DFT results

RuPdGa2(110) surface (P4/mmm), film 8.6 angstroms in thickness | mBEEF | DOS near E_F (about ±0.2 eV) 0.396 states/eV per atom
Co2PtNi2, film with its surfaces parallel to the (10-11) planes, thickness: approx. 9 Å, indexing: ordered cell, substitution: Mn for outermost Co | DFT (r2SCAN) | DOS near E_F (about ±0.2 eV) 0.862 states/eV per atom | spin polarization near E_F -61.13 % | largest single-site spin moment (m_max) 4.022 Bohr magnetons
Mg4In3Ga2(001) surface (C2/m), film 8.9 angstroms in thickness | DFT-PBEsol (remark: doubtful) | DOS near E_F (about ±0.2 eV) 0.520 states/eV per atom
SrCa2Zn2, film with its surfaces parallel to the (100) planes, thickness: approx. 9 Å, indexing: ordered cell, substitution: Ba for outermost Ca | optB88-vdW (remark: doubtful) | DOS near E_F (about ±0.2 eV) 1.002 states/eV per atom